compound  space group  case  functional  remark  result  measured
LiGaSSe  P3m1, trigonal  -  GGA-PBE  -  lattice constant a 3.667 Å; lattice constant c 6.274 Å; density 4.266 g/cm³; mean distance to the nearest neighbour 2.577 Å; mean distance from Li to its 8 nearest neighbours 2.819 Å  -
magnesium plumbide (Mg2Pb)  P-3m1, trigonal  neutral Mg on the Pb site (MgPb), 27-atom host supercell, Mg-rich regime  LAK  doubtful: it includes the strain energy of another functional's geometry  formation energy 0.11 eV  -
1T-HfSe2  P-3m1  sheet, 1 layer  DFT-LDA  -  electron affinity 5.28 eV  -
TaSnS3Se  Pm, monoclinic  Sb replacing Sn (SbSn), 1 out of 4  r2SCAN+D3(BJ)  -  density of states within about 0.4 eV of the Fermi level 0.273 states/eV per atom  -
Sn  Fm-3m  (111) surface, 13.7 Å film  GGA-PBEsol  -  density of states within about 0.2 eV of the Fermi level 0.518 states/eV per atom  -
HfPtSi  Pnma  (001) surface, 18.7 Å film  GGA-PBEsol  -  work function 4.25 eV  -
NbW (0 1 0)  Cmme, orthorhombic  6.9 Å thick  GGA-PBEsol  -  density of states within about 0.2 eV of the Fermi level 0.996 states/eV per atom  -
Ga2Al2As3P  Pm  -  DFT-LDA  -  volume 21.8 Å³/atom  -
ordered Ga0.8Al0.2As  Cm, monoclinic  -  r2SCAN meta-GGA  -  lattice constant a 6.945 Å; lattice constant b 4.009 Å; lattice constant c 16.52 Å; density 4.961 g/cm³; mean distance to the nearest neighbour 2.453 Å; β of the conventional cell 98.06 °  -
AgCuAu3Sn3  Pm, monoclinic  neutral Au vacancy (VAu) (site 3 of 3), pure-element reservoirs, 32-atom supercell  PET-OMAD-S (machine-learned potential)  -  formation energy 0.96 eV  -
Na3Sn  -  film with its surfaces parallel to the (100) planes, approximately 10 Å thick, with Cd on the outermost Na sites  GGA-PBEsol  -  work function 3.31 eV  -
magnesium fluoride (MgF2)  P3121, trigonal  -  HSE06@PBE  -  theoretical widest gap near the Fermi level 8.686 eV; theoretical gap between filled and empty levels 8.686 eV  MgF2 (P42/mnm): band gap 12.2 eV